First-principles data

LaTaN2O (space group Fmmm, #69) (initial space group Fmmm, No. 69) was studied in DFT-HSE06, where its lattice parameter a equals 7.885 Å, its unit-cell edge length b equals 7.999 Å, its unit-cell parameter c equals 8.241 Å, its mass density equals 9.300 g/cm^3, its avg. NN distance rNN equals 2.139 Å and its minimum Ta–neighbor distance d_min equals 2.032 Å.
CrSbS2 (space group C2/m, #12) was studied in SevenNet-l3i5 (machine-learned potential), where its E_form equals -0.51 eV/atom.
Sc5Co4In intermetallic (space group P4/mmm, #123) was studied in DFT-HSE06 (remark: doubtful), where its DOS near EF (about ±0.2 eV) equals 0.279 states/eV per atom and its spin polarisation near the Fermi level equals 10.03 %.
Within vdW-DF2, Cd3Zn5S6Te2 (space group P3m1) (remark: doubtful: the gap is so narrow that the bands may be crossed or inverted) is found to have a calculated smallest valence-to-conduction band gap at the same k-point of 0.108 eV.
SnZnS2 (tin zinc sulfide) (space group P3m1, #156) was studied in HSE06+D3(BJ), where its E_form equals -0.61 eV/atom.
SrPtCl6 (strontium platinum chloride) (space group R-3m, #166) was studied in HSE06+D3 (remark: doubtful: it relaxed to a cell whose proportions differ from the given one's by over 8%), where its mean atomic volume equals 28.1 Å3/atom.
Fe5Co6In intermetallic (space group Immm, #71) (+1.6% biaxial strain parallel to (001), zero out-of-plane strain) was studied in BEEF-vdW, where its magnetic moment per atom equals 1.97 μB/atom.
C40 chromium disilicide (+2% axial strain in the [11-20] direction) was studied in DFT-PBEsol, where its strain energy equals 5.430 meV per atom and its uniaxial normal stress (compression negative) equals 7.440 GPa.
Within HSE06+D3(BJ), C10H6I6N2O2 (space group P-1) (remark: doubtful) is found to have an electron effective mass of 3.71 m0.
Within mBJ, Ga2Al4P5As (space group Cm, #8) (+3% biaxial strain parallel to (001)) is found to have a harmonic mean of the directional hole effective masses of 0.360 m0.
Within DFT-r2SCAN, cubic Laves phase NbCo2 (-1.5% axial strain in the [001] direction) is found to have a mass density of 9.486 g/cm^3, an avg. NN distance rNN of 2.476 Å, a shortest Co–X distance (X in the first shell) of 2.346 Å, a distance from Co to its farthest first-shell neighbor of 2.370 Å and a mean strain normal to the load axis of 0.482 %.
Within DFT-PBEsol, SrPdF6 (strontium palladium fluoride) (space group R-3m, #166) is found to have a calculated smallest valence-to-conduction band gap at the same k-point of 1.962 eV.